Computed values

As vacancy near the interface of Al2O3 on an As-terminated GaAs(001) surface, 3.6 Å into the GaAs from interface 1, the upper As-terminated (001) face of GaAs against Al2O3, at a site bonded to 4 Ga by HSE06 (remark: one site in one model; shallow levels aren't counted; includes a wider rearrangement of the stack; the defect moves or rebonds away from this site) → stable charge with the Fermi level at the VBM of GaAs 1 e, stable charge with the Fermi level at the CBM of GaAs -3 e
hydroxylated m-ZrO2(001) with 7.5 bridging OH per nm², reaction O-AlMeCl* + H2O → O-AlCl(OH)* + CH4 (co-reactant's ligand exchange; following O-H* + AlMe2Cl → O-AlMeCl* + CH4; the grafted Al is bonded to two O and one OH of the surface), simulation cell of area 1.07 nm² by r²SCAN+rVV10 → H-C distance at the transition state (a bond that the reaction forms) 1.51 Å, Al-O distance at the transition state (a bond that the reaction forms) 1.94 Å, O-H distance at the transition state (a bond that the reaction breaks) 1.16 Å, Al-C distance at the transition state (a bond that the reaction breaks) 2.20 Å, lower bound on the transition state's imaginary frequency 905 cm-1
alpha-Al2O3, Ca-Ca pair (Ca_{Al}–Ca_{Al}), charge -1, spin 1/2, about C1 symmetry, nucleus: O with 4 Al at 1.85 to 1.97 Å, 4.96 Å from the atom with the most spin by HSE06 → principal ¹⁷O hyperfine value (smallest in size) 0.03 MHz, principal ¹⁷O hyperfine value (middle in size) 0.07 MHz, principal ¹⁷O hyperfine value (largest in size) -9.05 MHz, core-polarization part of the isotropic ¹⁷O hyperfine coupling 2.34 MHz
low-cristobalite SiO2 (101) facet terminated by single silanols at 4.9/nm², C atom (in C4H11NSi; bonded to 2 H, N and C; one of 2 alike) of the adsorbed product of the step O-SiH2(NEt2)* + H → O-SiH(NEt2)* + H2 (earlier: SiH2(NEt2)2 binds at O-H and loses NEt2 as HNEt2), adsorption density 0.61 nm⁻² by PBEsol ΔSCF on r²SCAN+rVV10 geometries (remark: not checked against measurements; the product may have lower forms) → core-level C 1s binding-energy shift (relative to C bonded to 2 H, N and C in gaseous SiH2(NEt2)2) 0.00 eV
decomposition of Al(CH3)Cl2* to Al(CH3)Cl* + Cl* on the Al/Co termination of CoAl(110) in the presence of preadsorbed aluminum (13.2 atoms/nm²), A = 0.91 nm² by r²SCAN+rVV10//rev-vdW-DF2 (remark: the same calculation in rev-vdW-DF2 missed its lab check on clean surfaces' barriers; a bond is so stretched that an adsorbate may be little more than its pieces; the saddle has no imaginary mode on a rigid slab; the slab's lower magnetic state isn't used; a reactant or product has no intact minimum; further bonds break past the saddle) → activation barrier from the adsorbed reactant 0.28 eV
Ru(0001) with a (2×2) O adlayer at quarter-monolayer coverage in hcp hollows, band of the wag of CH2 bonded to C and Ru (mixed with the bend of CH bonded to two C and Pt; one mode per cell) at the reacting site after the step Pt(MeCp)Me3 → C9H15Pt* + H* (Pt(MeCp)Me3 dissociates at a C-H bond of the ring's methyl), simulation cell of 1.0 nm² by rev-vdW-DF2 (remark: not checked against measurements; the product may have lower forms) → infrared intensity (per cell, field normal to the surface) 0.1 km/mol
ZrSSe/HfSe2 heterobilayer (ZrSSe on top, S-Zr-Se from the bottom) with the top layer slid 5/6 of the long cell diagonal from AbC CbA stacking, sites lettered from the bottom, anions upper-case, strained to a shared lattice, AbC AcB at 1/3 by r²SCAN+rVV10 (remark: not checked against measurements) → energy relative to AbC AcB stacking 37.23 meV per unit cell, interlayer spacing between the facing atomic planes 3.420 Å, electrostatic potential step (vacuum above minus below) -111.5 mV
β-Si3N4(0001) surface with 6.0 F and 6.0 NH per nm², Hf atom (in C11H13Hf; bonded to 11 C, and to F of the surface) of reacted HfCp2Me2 (split into C11H13FHf (with F from the slab, with no bond to the surface) and CH3 (on Si)), adsorption density 0.67 nm⁻² by r²SCAN on r²SCAN+rVV10 geometries (remark: other products may be lower) → Bader charge of Hf (ground state) 2.24 e, Bader charge of Hf (with the core hole, counting its charge) 2.15 e, adsorbate's gain of Bader electrons with the core hole (which overstates the charge transfer) 0.14
(-111) surface of monoclinic HfO2, hydroxylated with 2.3 terminal and 2.3 bridging OH per nm², reaction O-H* + GeCl4 → O-GeCl3* + HCl (first ligand exchange), simulation cell of area 1.31 nm² by r²SCAN+rVV10 (remark: this method missed its lab check on barriers; other bonds change too; the path ends above the lowest product, and the step's own rise may be far lower; the saddle may be that of another motion) → overall barrier (largest rise from any state to a later one, desorption included) 1.70 eV
In-Ga-Zn oxide (amorphous, 1:3:2 metal atomic ratio), O atom (neighbours Ga at 1.87 Å (which has 4 O), Zn at 2.13 Å (5 O), Ga at 2.19 Å (5 O), In at 2.26 Å (6 O); 2.6 Å from the defect) at an O vacancy (charge +2; the missing O was bonded to 1 In and 2 Ga; nearest metals In at 2.2 Å, Ga at 2.4 Å, Ga at 2.8 Å, Ga at 2.9 Å and Zn at 3.0 Å) by r²SCAN with half a core hole (remark: such values missed their lab check; a learned potential made the glass) → shift of the onset of the O K-edge absorption (relative to the same atom without the defect) 0.13 eV, shift of the centroid of the O K-edge absorption (relative to the same atom without the defect) -0.21 eV
short-circuited Cu/PbZr0.5Ti0.5O3/Cu heterostructure (tetragonal P4mm film, all layers (001)-oriented), 16 cation planes thick, ending in (Zr,Ti)O2 below and PbO above, ordered alloy, fcc Cu strained to fit the film, single domain by PBEsol on r²SCAN+rVV10 geometries (remark: not checked against measurements; an interface reacted) → energy difference between the polarities (polarized up minus down) -0.84 J/m²
gas-phase oxidative addition of CH3CH2I at Rh(hfac)(CO) to form Rh(C2H5)(hfac)I(CO), hfac: hexafluoroacetylacetonate by PW6B95-D3(BJ)//ωB97X-D3(BJ) (remark: the same calculation in ωB97M-V missed its lab check on transition metals' reaction enthalpies) → reaction enthalpy at 298 K -157.8 kJ/mol
interstitial hydrogen near the interface between amorphous HfO2 and monolayer MoS2, 0.5 Å into the amorphous HfO2 from interface 2, bonded to 1 O at charge +1, bonded to 1 S at charge -1, Fermi level at the VBM of monolayer MoS2, against H2 molecules by r²SCAN+rVV10 (remark: one site in one model; not checked against measurements) → formation energy (charge +1) -2.28 eV, formation energy (charge -1) 2.96 eV
GaAs, substitutional Au impurity at the Ga site (Au_{Ga}), charge 0, spin 1, about C3v symmetry, nucleus: As with 3 Ga at 2.43 to 2.46 Å and 1 Au at 2.53 Å, 2.53 Å from the atom with the most spin, mean of 3 alike by DD-PBE0 on HSE06 geometries (remark: the ground state is unsure; sensitive to the k-mesh; the isotropic part lacks core polarization) → isotropic ⁷⁵As hyperfine coupling a 47.2 MHz, axial ⁷⁵As hyperfine coupling b (A∥ = a + 2b) 36.1 MHz
the reaction SiH4* + Cl* → SiH3* + HCl* on Mo(321) precovered with 7.2 Cl per nm², 1.11 nm² cell by harmonic transition-state theory on RPBE//rev-vdW-DF2 (remark: the barrier may be far too high, as the path may not begin at the reactant's lowest pose; the layer rearranges into a higher form than its reference, and a lower one may exist; the path's real top is probably higher; a lower path, on which other bonds change too, may exist; only an estimate, as no saddle converged) → log10 of the backward rate constant in s⁻¹ (300 °C, per site at unit coverages) -17.0
single antimony adatom on a bare InP(110) surface by rev-vdW-DF2 (remark: not checked against measurements) → adsorption energy from the free atom (negative if bound) -2.181 eV
monoclinic (P21/c) Hf0.5Zr0.5O2 with Sr on 3.12% of the cation sites and compensating vacancies on 1.56% of the O sites, clamped to the polar phase's (001) plane at 0% biaxial strain, in its own lowest orientation, one quasi-random Zr16Hf15SrO63 cell by r²SCAN (remark: not checked against measurements) → energy relative to the polar Pca21 film -34.1 meV per formula unit
amorphous Ga-Zn-O with Ga:Zn = 5:1, H atom (neighbours Ga at 1.59 Å (which has 4 O); nearest O at 2.53 and 2.57 Å) at an O vacancy with one H 2.3 Å away (charge 0; as H on metal; the missing O was bonded to 3 Ga; the metals nearest to the vacant site are Ga at 1.6 Å, Ga at 1.7 Å, Ga at 1.9 Å, Zn at 3.2 Å and Ga at 3.3 Å) by r²SCAN (remark: a learned potential made the glass; this form is never the stable one in HSE06) → net s spin on the atom (in its PAW sphere) 0.004 electrons
Sb-doped 4H-SiC (P6₃mc, 0.781% of C sites substituted, 3.8×10²⁰ cm⁻³), charge-neutral periodic doping, hexagonal site bonded to 4 silicon atoms, cell fixed to the undoped r2SCAN lattice, dopant site symmetry 3m, no spin-orbit interaction by r²SCAN (remark: the same calculation in HSE06 missed its lab check; another form is close in energy, and other methods may prefer it) → optical effective mass (undoped host with as many electrons in rigid bands) 0.407 m_e, unscreened plasma energy (undoped host with as many electrons in rigid bands) 1.13 eV
Si(001)-(2×1) surface terminated with hydrogen except at the reaction site, band of the bend of CH bonded to C and Si (the lower in wavenumber of 2 such; one mode per cell) at the reacting site after the step C2H2(g) → C2H2* (at the two atoms of one dimer (bare Si and bare Si)), simulation cell of 2.4 nm² by rev-vdW-DF2 (remark: not checked against measurements; the product may have lower forms) → infrared intensity (per cell, field normal to the surface) 0.1 km/mol
a single In adatom on bare TiC(100) by transition-state theory on rev-vdW-DF2 with r²SCAN+rVV10's prefactor (remark: the same calculation in r2SCAN+rVV10 missed its lab check on barriers; only a scale, as the barrier is under 3 kT) → rate per path of hopping in the easiest direction (400 °C) 5.7e+10 s⁻¹
Ru diffusion along the Σ11 (113)[1-10] symmetric tilt grain boundary in fcc Ir by RPBE (remark: the same calculation in r2SCAN missed its lab check) → energy of the substitutional Ru above the most stable state of Ru there 0.00 eV, energy of the pair of substitutional Ru and a vacancy on Ir sites above the most stable state of Ru there 1.35 eV
amorphous In-Zn-O with In:Zn = 1:3, In atom (bonded to 4 O; to 5 O without the defect; 3.96 Å from the defect) at an O vacancy (charge +2; the missing O was bonded to 1 In and 3 Zn; nearest metals Zn at 2.3 Å, In at 2.3 Å, Zn at 2.6 Å, Zn at 2.7 Å and Zn at 2.7 Å) by LAK on r²SCAN geometries (remark: such values missed their lab check, which had only other elements; a learned potential made the glass) → quadrupole coupling C_Q of ¹¹⁵In -268 MHz
Sb at the Σ13 (320)[001] STGB in fcc Cu, one solute per 0.69 nm² of boundary area by RPBE (remark: only its sign in r2SCAN was checked against measurements) → Rice-Wang change in the work of separation per solute atom (negative if embrittling) (solute left where the cleavage finds it) -0.82 eV